LAK on r²SCAN geometries predicts that an O atom (neighbours Zn at 1.87 Å (which has 5 O), Zn at 1.94 Å (4 O), In at 2.19 Å (5 O), In at 2.32 Å (4 O); 4.29 Å from the defect) at an O vacancy holding one H (charge 0; as H on metal; the missing O was bonded to 2 In and 1 Zn; nearest metals Zn at 2.0 Å, In at 2.1 Å, In at 2.6 Å, Zn at 2.8 Å and Zn at 3.0 Å) in amorphous indium-zinc oxide (1:5 In:Zn) (remark: not checked against measurements; a learned potential made the glass; it may ionize in a larger cell; this form is never the stable one in HSE06) has a Fermi contact coupling A_iso of ¹⁷O of -46.9 MHz, a smallest-magnitude principal component of the oxygen-17 hyperfine interaction of -38.1 MHz, a principal value of A(¹⁷O) with the second-largest magnitude of -38.3 MHz and an oxygen-17 principal hyperfine parameter A of largest magnitude of -64.2 MHz.
HSE06 predicts that La_i diffusion in theta-Al2O3 (space group C2/m) (path: the lowest for long-range travel along one line, charge +3) (remark: not checked against measurements) has an E_m of 1.56 eV.
HISS predicts that interstitial hydrogen close to the interface between SiO2 and GaN(1-100) (3.5 Å deep in the amorphous SiO2 measured from interface #2, number of bonds: 1 to O for charge +1 e, 1 to Si for charge -1 e) (remark: one site in one model; its depth differs with its charge; the same calculation in HSE06 missed its lab check) has a U_eff (q = 0) of -3.15 eV.
r²SCAN-D4//ωB97X-D3(BJ) gives the gas-phase reaction Hf(MeCp)2(CH3)2 + cyclo[NHSiH2NHSiH2] → Hf(NHSiH2NHSiH2(cyclo[C(CH3)CHCHCHCH]))(MeCp)(CH3)2 (second reactant: a molecular model of a silazane ring of two Si; surface modeled: silicon nitride) (remark: not checked against measurements; the new group bends back onto the metal, which a surface may not allow; a structure keeps a stray imaginary mode) a H(products) − H(reactants) at 298 K of 10.7 kJ mol⁻¹.
r²SCAN molecular dynamics predicts that one impact of a neutral 25 eV Cl atom on amorphous InGaZnO4 (bare surface) (impacting along the normal, with in-plane distances of 0.86 Å from O (2.0 Å below the surface top) and 1.02 Å from Zn (2.0 Å below the surface top), at 0 K) (remark: one trajectory, not a mean; a learned potential made the glass) has a maximum recoil energy E_r,max of In slab atoms of 1.31 eV, a maximum recoil energy E_r,max of Ga slab atoms of 1.62 eV and a maximum recoil energy E_r,max of Zn slab atoms of 9.62 eV.
G0W0@ωB97X-D3(BJ)//ωB97X-D3(BJ) predicts that gaseous SnCl3(NHMe) (name: trichloro(methylamido)tin) has a binding energy of occupied level 1 counted down from the HOMO, degenerate levels counted once of 10.0 eV.
ωB97X-D3(BJ) gives the reactant complex of the gas-phase ligand exchange SiH2Br2 + AlH3 → SiH3Br + AlH2Br (singlet) a r_Al–Br (bond formed during the reaction) of 2.63 Å and an Al-Br MBO (bond formed on reaction) of 0.36.
r2SCAN predicts that an O atom (bonded to 3 Ga; 2.79 Å from the defect) (the lower in coupling of 2 such) at an O vacancy holding one H (charge +1; as H on metal; the missing O was bonded to 3 Ga; nearest metals Ga at 1.9 Å, Ga at 2.2 Å, Ga at 2.2 Å, Ga at 3.2 Å and Ga at 3.4 Å) in non-crystalline Ga2O3 (remark: such values missed their lab check; a learned potential made the glass) has a ¹⁷O quadrupole coupling C_Q (eQV_zz/h) of 4.63 MHz and an asymmetry η_Q of the quadrupole coupling tensor of 0.58.
harmonic transition-state theory on RPBE//rev-vdW-DF2 predicts that the N2H4* → 2 NH2* step on Ir(211) bearing an adlayer of 9.1 NH/nm² (A = 1.09 nm²) (remark: the barrier may be too high, as the path starts above the reactants' lowest state; the saddle has no imaginary mode on a rigid slab; the layer rearranges into a higher form than its reference, and a lower one may exist; the barrier may be too low, as DFT didn't follow the whole path) has a log10 k_f(200 °C) in s⁻¹ of 1.9, a log10 k_f(300 °C) in s⁻¹ of 3.8 and a log10 k_f(400 °C) in s⁻¹ of 5.2.
LAK + Landauer transport gives NiAl (CsCl prototype) with Al replaced by P at the Σ5 [001](210) STGB (solute coverage 1.36 atoms/nm²) (remark: the same calculation in r2SCAN missed its lab check on pure metals' clean boundaries; may not be converged) a solute-induced increase in specific grain boundary resistance of 0.020 fΩ m², an AR of 0.872 fΩ m², a mean electron reflectivity of 46.9 % and a conductance per area from the Landauer formula of 0.5382 ×10¹⁵ S/m².
r²SCAN+rVV10//rev-vdW-DF2 predicts that SiH2I2* → SiHI2* + H* on the Ni-terminated (100) surface of δ-Ni2Si (b < a < c setting) with 2.9 CH2CHCH2/nm² preadsorbed (A = 1.05 nm²) (remark: not checked against measurements; the layer rearranges into a higher form than its reference, and a lower one may exist; it may split as it lands) has an energy change of the surface reaction, each species adsorbed on its own of -0.58 eV.
HSE06 ΔSCF on r²SCAN+rVV10 geometries predicts that a C atom (in C3H7AlO; bonded to 3 H and C; one of 2 alike) of the adsorbed product of the step O-H* + O-AlMe(OiPr)* → (O)2Al(OiPr)* + CH4 (earlier: AlMe2(OiPr) monomer binds at O-H and loses Me as CH4) on hydroxylated (0001) surface of hexagonal La2O3 with 10.0 OH groups per nm² (at a coverage of 0.83/nm²) (remark: its lab check passed, but had no case like this; one of several forms of this termination; the surface is metastable, as it has a lower form; the product may have lower forms; a little less sure, as it converged slowly) has an E_B(C 1s) (adsorbate-free surface E_vac = 0, calibrated to one experimental line) of 289.20 eV.